BaAl4Se7 (Pmn21)
functional: r2SCAN+rVV10 shifted to the HSE06 gap
direct absorption edge (α = 1 μm⁻¹): 3.72 eV
calculated absorption onset relative to the band gap: 0.44 eV
direct absorption edge (α = 10 μm⁻¹): 4.11 eV
direct contribution to the absorption coefficient at 589 nm: 0.00 per μm
ideal PCE at 0.5 μm absorber thickness (direct transitions only): 0.5 %

LaY<sub>4</sub>Mg (P4/mmm)
functional: DFT (r2SCAN)
maximum spin moment within an atomic sphere: 0.30 μ_B

V3S (P42/nbc)
functional: DFT (r2SCAN)
ω<sub>p</sub>: 1.87 eV
v<sub>F</sub>,rms: 1.66 ×10⁵ m/s
ρ·λ: 25.9 ×10⁻¹⁶ Ω m²
ω<sub>p</sub>,min: 1.81 eV
ħω_p (max): 1.98 eV
resistivity–mean free path product along the best axis: 25.1 ×10⁻¹⁶ Ω m²

PaPt<sub>2</sub>Zn (R-3m)
functional: DFT (r2SCAN)
ω<sub>p</sub>: 4.19 eV
v<sub>F</sub>,rms: 3.72 ×10⁵ m/s
ρ·λ: 10.9 ×10⁻¹⁶ Ω m²
ω<sub>p</sub>,min: 3.35 eV
ħω_p (max): 4.55 eV
resistivity–mean free path product along the best axis: 9.24 ×10⁻¹⁶ Ω m²

LaFeN2 (P3121)
functional: DFT (r2SCAN)
net magnetic moment μ: 0.0 μ_B/atom

Na<sub>2</sub>N<sub>2</sub>F (R-3m)
functional: DFT (r2SCAN)
formation enthalpy: -1.2 eV per atom

orthorhombic Au1 La3 N1 (#63)
functional: r2SCAN+rVV10
worst-axis ρ<sub>0λ</sub>: 27.4 ×10⁻¹⁶ Ω m²

LiBi<sub>3</sub>O<sub>4</sub>At<sub>2</sub> (Amm2)
functional: hybrid DFT (HSE06)
calculated minimum direct band gap: 2.37 eV
calculated energy gap including spin-orbit interaction: 0.94 eV
calculated minimum direct band gap with spin-orbit coupling: 0.99 eV

CsK<sub>2</sub>AlAs<sub>2</sub> (Ibam)
functional: r2SCAN+rVV10
calculated energy gap: 0.8 eV

Sr<sub>2</sub>IrZn<sub>7</sub> (P-4m2)
functional: DFT (r2SCAN)
average Sr Bader charge: 1.37 e
average Ir Bader charge: -1.16 e
average Zn Bader charge: -0.23 e

Zr2Cr3Fe (C2/m)
functional: DFT (r2SCAN)
worst-axis ρ<sub>0λ</sub>: 18.1 ×10⁻¹⁶ Ω m²
degree of spin polarization of the current: -16 %

LiAgCu<sub>2</sub>Cl<sub>4</sub> (I-42m)
functional: DFT (r2SCAN)
density-of-states mass of conduction electrons: 0.37 m_0
N<sub>c</sub> at 300 K: 5.7e+18 cm⁻³
energy offset of the second conduction band from the first: 2.49 eV
effective mass (holes): 3.3 m_0
hole DOS effective mass: 7.1 m_0
N<sub>V</sub> (300 K): 4.7e+20 cm⁻³

Sr<sub>3</sub>Cu<sub>3</sub>(PO<sub>4</sub>)<sub>4</sub> (P2<sub>1</sub>/c)
functional: DFT (r2SCAN)
second-order elastic constant C<sub>11</sub>: 118 GPa
second-order elastic constant C<sub>12</sub>: 36.0 GPa
second-order elastic constant C<sub>13</sub>: 59.4 GPa
second-order elastic constant C<sub>22</sub>: 105 GPa
second-order elastic constant C<sub>23</sub>: 42.5 GPa
second-order elastic constant C<sub>33</sub>: 171 GPa

AgAl (P-6m2)
functional: DFT (r2SCAN)
interband contribution to ε<sub>2</sub> at 3 eV: 12
interband contribution to ε<sub>2</sub> at 5 eV: 3.6

Ag<sub>7</sub>As (Fm-3m)
functional: DFT (r2SCAN)
Ag 4d contribution to N(E<sub>F</sub>) in states per eV per Ag atom: 0.037
As 4s contribution to N(E<sub>F</sub>) in states per eV per As atom: 0.051
As 4p contribution to N(E<sub>F</sub>) in states per eV per As atom: 0.48

Zr5Rh (P4/mmm)
functional: DFT (r2SCAN)
unscreened free-carrier plasma energy ħω_p: 4.34 eV
minimum principal-axis bare plasma energy ħω_p,min: 2.98 eV
position of the lowest plasmon resonance: 16.57 eV
−Re(ε)/Im(ε) at a wavelength of 633 nm: 0.15
percentage of solar radiation absorbed by an opaque slab: 36 %
luminous transmittance T<sub>lum</sub> for a 10 nm thin film: 22 %

C<sub>22</sub>H<sub>28</sub>N<sub>2</sub>NiO<sub>10</sub> (P-1)
functional: r2SCAN+rVV10
magnetic polarization J: 0.042 T

NbMoCo (Fddd)
functional: DFT (r2SCAN)
niobium electric field gradient (V<sub>zz</sub>): 7.05 ×10²¹ V/m²
(V<sub>xx</sub> − V<sub>yy</sub>)/V<sub>zz</sub> at the Nb site: 0.71
size of the Nb NMR quadrupolar coupling C<sub>Q</sub>: 54.5 MHz
highest NQR transition frequency for Nb: 8.71 MHz
molybdenum electric field gradient (V<sub>zz</sub>): -5.33 ×10²¹ V/m²
(V<sub>xx</sub> − V<sub>yy</sub>)/V<sub>zz</sub> at the Mo site: 0.63

CuMgP<sub>2</sub>O<sub>7</sub> (P-1)
functional: r2SCAN+U
first-neighbor distance r(P–O): 1.50 Å
first-neighbor distance r(Cu–O): 1.90 Å
first-neighbor distance r(Mg–O): 1.99 Å

Rb<sub>5</sub>K<sub>3</sub>H<sub>8</sub> (R-3m)
functional: r2SCAN+rVV10
ab-plane effective electron mass: 0.55 m_0
c-axis electron effective mass: 0.48 m_0

K<sub>2</sub>Ag<sub>2</sub>HfS<sub>4</sub> (C222)
functional: r2SCAN+rVV10
average K Bader charge: 0.85 e
average Ag Bader charge: 0.27 e
average Hf Bader charge: 2.00 e
average S Bader charge: -1.06 e

MnRh<sub>5</sub>Al<sub>4</sub> (P4/mmm)
functional: DFT (r2SCAN)
magnetic polarization J: 0.41 T
degree of spin polarisation at the Fermi energy: 10 %

TlCuAlF<sub>6</sub> (C2)
functional: r2SCAN+U
first-neighbor distance r(Al–F): 1.79 Å
first-neighbor distance r(Cu–F): 1.90 Å
first-neighbor distance r(Tl–F): 2.76 Å

Eu<sub>2</sub>PI (R-3m)
functional: r2SCAN+rVV10
bulk modulus K: 36 GPa